{"compound": "Ir6Rh3Cr", "space_group": "P21/m", "method": "r²SCAN", "mean atoms-in-molecules (AIM) basin volume for Cr [Å³]": 8.9, "mean atoms-in-molecules (AIM) basin volume for Rh [Å³]": 13.1, "mean atoms-in-molecules (AIM) basin volume for Ir [Å³]": 15.1}